Calculations on Sr<sub>5</sub>Cr<sub>3</sub>F<sub>19</sub> (space group No. 1) with r2SCAN+U shifted to the HSE06 gap yield a threshold energy for direct absorption of 1 per micrometer of 6.07 eV, a theoretical energy difference ΔE (absorption onset minus band gap) of 1.42 eV, a threshold energy for direct absorption of 10 per micrometer of 8.13 eV, a coefficient of direct absorption for 589 nm light of 0.00 per μm and a maximum theoretical PV efficiency for a 0.5-micrometer-thick absorber (direct absorption only) of 0.0 %.
With r2SCAN+rVV10 shifted to the HSE06 gap, we obtain for C12H10N4O3 (space group P-1) a threshold energy for direct absorption of 1 per micrometer of 2.86 eV, a theoretical energy difference ΔE (absorption onset minus band gap) of 0.13 eV, a threshold energy for direct absorption of 10 per micrometer of 3.76 eV, a coefficient of direct absorption for 589 nm light of 0.00 per μm and a maximum theoretical PV efficiency for a 0.5-micrometer-thick absorber (direct absorption only) of 5.9 %.
Calculations on CsRbBi2O4 (space group C2) with r2SCAN shifted to the HSE06 gap yield a threshold energy for direct absorption of 1 per micrometer of 3.72 eV, a theoretical energy difference ΔE (absorption onset minus band gap) of 0.46 eV, a threshold energy for direct absorption of 10 per micrometer of 4.22 eV, a coefficient of direct absorption for 589 nm light of 0.00 per μm and a maximum theoretical PV efficiency for a 0.5-micrometer-thick absorber (direct absorption only) of 1.1 %.
With r2SCAN shifted to the HSE06 gap, we obtain for KSiBO<sub>4</sub> (space group No. 159) a threshold energy for direct absorption of 1 per micrometer of 8.91 eV, a theoretical energy difference ΔE (absorption onset minus band gap) of 1.60 eV, a threshold energy for direct absorption of 10 per micrometer of 9.37 eV, a coefficient of direct absorption for 589 nm light of 0.00 per μm and a maximum theoretical PV efficiency for a 0.5-micrometer-thick absorber (direct absorption only) of 0.0 %.